Simulation summary

Crystal & System & Functional & Remark & Result \\
\hline
bare a-HfO$_2$ & etch step (*Br)2(*O)2HfBr2 → the surface without it + HfBr4(g) (HfBr4 leaving; once the site has reacted with 4 HBr), lateral cell area of 1.19 nm² & HSE06-D3(BJ)//r2SCAN+rVV10 & not checked against measurements; it's only for a move to another site; one patch of a glass that a learned potential made & energy of reaction to the adsorbed products, desorption energy not included 0.49 eV \\
cleavage of Pt(CH$_3$)$_2$(CO)$_2$* into Pt(CH$_3$)$_2$(CO)* and CO* on PtSi(011) terminated by Si (axis convention b < a < c) & - & rev-vdW-DF2 & this method puts whole depositions too far uphill & ΔE$_{rxn}$ (species adsorbed separately) 0.02 eV \\
hydroxylated m-ZrO$_2$($\bar{1}$11) slab carrying 4.5 bridging OH per nm² & reaction [C4H10O3P]H* + Hf(NMe2)4 → [C4H10O3P]Hf(NMe2)3* + HNMe2 (Hf(NMe2)4 = tetrakis(dimethylamido)hafnium) at a full inhibitor layer of butylphosphonic acid (bound by BuPO3H2 + OH* → PC4H10O3* + H2O; 4.5 per nm²), lateral cell area: 1.33 nm² & rev-vdW-DF2//r2SCAN+rVV10 & not checked against measurements; a product has no bond to the surface, and might desorb; other bonds change too; the reference layer relaxed to a lower form & ΔE$_r$ for forming the adsorbed products from the non-interacting reactants -1.38 eV \\
bare Mo(110) & reaction HfCl4 → HfCl3* + Cl* at a full inhibitor layer of (dimethylamino)trimethylsilane (bound by SiMe3(NMe2) → SiC5H14N* + ½ H2; 2.0 per nm²), 1.54 nm² cell & r2SCAN+rVV10 & not checked against measurements; other bonds change too; the inhibitors move aside, over an unknown barrier & ΔE$_r$ for forming the adsorbed products from the non-interacting reactants -1.89 eV \\
surface reaction Al(N(CH$_3$)$_2$)F$_2$(ads) → Al(N(CH$_3$)$_2$)F(ads) + F(ads) on RhAl(110) with Al/Rh termination & - & optB88-vdW//rev-vdW-DF2 & this method puts whole depositions too far uphill & ΔE$_{rxn}$ (species adsorbed separately) 0.67 eV \\
CH$_3$C(CH$_2$)OH* → CH$_3$C(CH)OH* + H* on Rh(211) & - & RPBE//rev-vdW-DF2 & not checked against measurements & ΔE$_{rxn}$ (species adsorbed separately) -0.15 eV \\
CHC(O)O* → CO$_2$* + CH* on Cu(111) & - & RPBE//rev-vdW-DF2 & not checked against measurements & ΔE$_{rxn}$ (species adsorbed separately) -0.48 eV \\
RuO(OH)* → RuO$_2$* + H* on Ru(10$\bar{1}$1) & - & optB88-vdW//rev-vdW-DF2 & this method puts whole depositions too far uphill & ΔE$_{rxn}$ (species adsorbed separately) -0.27 eV \\